First-principles data

r²SCAN+rVV10 predicts that the reaction Si-H* + AcOH → Si-OAc* + H2 (AcOH = acetic acid) on Si(100) (2×1) reconstructed surface with every dimer atom capped by one H (supercell area of 1.18 nm²) has a H-H separation at the saddle point (bond formed in the reaction) of 1.04 angstrom, an O–Si separation at the saddle point for the bond that forms of 1.85 angstrom, a d_TS(Si–H) of the bond cleaved in the reaction of 1.71 angstrom, a d_TS(O–H) of the bond cleaved in the reaction of 1.18 angstrom, a lower bound on the saddle-point imaginary frequency of 763 1/cm and a zero-point energy correction to the transition-state energy relative to the separated reactants of -0.10 eV.